Formula; Space group; System; Method; Calculated energy separation between the highest filled and lowest empty states [eV]
1T-PtS2; P-3m1; Li substituting for Pt, 1 in 9; rVV10; 0.000